1. the reaction CH2* → CH* + H* on Ir(111) precovered with 5.8 I per nm², 1.03 nm² cell: optB88-vdW//rev-vdW-DF2 (remark: the same calculation in rev-vdW-DF2 missed its lab check on clean surfaces' barriers; an adsorbed state may be short-lived; the saddle is mainly another motion than the bond's breaking) activation energy from the adsorbed reactant 0.17 eV
2. F transfer from adsorbed Al(N(CH₃)₂)3F to the Al-terminated Al₃Ti(110) surface to leave adsorbed Al(N(CH₃)₂)3: RPBE//rev-vdW-DF2 activation energy from the adsorbed reactant 0.43 eV
3. CH₃N(CH₃)CHC(CH₂)O* dissociation to CH₃N(CH₂)CHC(CH₂)O* + H* on Ni-terminated δ-Ni₂Si(100) (cell axes ordered b < a < c): RPBE//rev-vdW-DF2 activation energy from the adsorbed reactant 1.12 eV
4. the reaction Al(CH3)2* → Al(CH3)* + CH3* on Ru(10-11): r2SCAN+rVV10//rev-vdW-DF2 (remark: the same calculation in rev-vdW-DF2 missed its lab check) activation energy from the adsorbed reactant 0.04 eV
5. reaction Rh(EtCp)* → Rh(cyclo[C(CHCH3)CHCHCHCH])* + H* on Rh(211): r2SCAN+rVV10//rev-vdW-DF2 (remark: the same calculation in rev-vdW-DF2 missed its lab check; the slab's lower magnetic state isn't used) activation energy from the adsorbed reactant 0.57 eV
6. the reaction SiBrI2* → SiI2* + Br* on Si-terminated NbSi2(10-12): rev-vdW-DF2 (remark: this method missed its lab check) activation energy from the adsorbed reactant 0.27 eV
7. dissociation of Mo(NH)(OH)* into Mo(OH)* and NH* on Mo/N-terminated β-Mo₂N(001): r2SCAN+rVV10//rev-vdW-DF2 (remark: the same calculation in rev-vdW-DF2 missed its lab check) activation energy from the adsorbed reactant 1.54 eV
8. decomposition of adsorbed SiBr₂Cl to adsorbed SiBrCl and adsorbed Br on silicon-terminated TiSi(210) (indexed with b < c < a): optB88-vdW//rev-vdW-DF2 (remark: the same calculation in rev-vdW-DF2 missed its lab check) activation energy from the adsorbed reactant 0.07 eV
9. the reaction ScCl3* → ScCl2* + Cl* on Al/Sc-terminated Al3Sc(111) precovered with 16.4 Al per nm², 1.16 nm² cell: optB88-vdW//rev-vdW-DF2 (remark: the same calculation in rev-vdW-DF2 missed its lab check on clean surfaces' barriers; the surface itself rearranges; the barrier may be too high, as the path starts above the reactants' lowest state; the layer rearranges into a lower form than its reference) activation energy from the adsorbed reactant 1.15 eV
10. the reaction SiH3SiHSiH3* → SiH3SiH* + SiH3* on Si-terminated C54-TiSi2(111): optB88-vdW//rev-vdW-DF2 (remark: the same calculation in rev-vdW-DF2 missed its lab check; the saddle has no imaginary mode on a rigid slab) activation energy from the adsorbed reactant 0.59 eV
11. formation of cyclo[CH₂CHCHCHCHCH]* and H* from 1,3-cyclohexadiene adsorbed on Mo(111), chd: 1,3-cyclohexadiene: r2SCAN+rVV10//rev-vdW-DF2 (remark: the same calculation in rev-vdW-DF2 missed its lab check) activation energy from the adsorbed reactant 0.31 eV, transition-state energy relative to the gas-phase reactant -2.51 eV
12. reaction dmap* → CH3CHCH2N(CH3)CH3* + O* on Ni/Si-terminated NiSi(111), dmap: 1-dimethylamino-2-propoxide: rev-vdW-DF2 (remark: this method missed its lab check; further bonds break past the saddle) activation energy from the adsorbed reactant 1.03 eV
13. the reaction NH2* → NH* + H* on Al-terminated RuAl(100): RPBE//rev-vdW-DF2 activation energy from the adsorbed reactant 1.58 eV
14. SiH₂CH₃* → SiHCH₃* + H* on Co/Si-terminated CoSi(100): RPBE//rev-vdW-DF2 activation energy from the adsorbed reactant 0.09 eV
15. conversion of Ta(NH₂)Cl₂* to Ta(HCl)(NH)Cl* on N-terminated ε-TaN(101̄1): RPBE//rev-vdW-DF2 activation energy from the adsorbed reactant 2.65 eV
16. the reaction CH2CHOH* → CH2COH* + H* on Ni(111): optB88-vdW//rev-vdW-DF2 (remark: the same calculation in rev-vdW-DF2 missed its lab check) activation energy from the adsorbed reactant 0.57 eV, transition-state energy relative to the gas-phase reactant -0.42 eV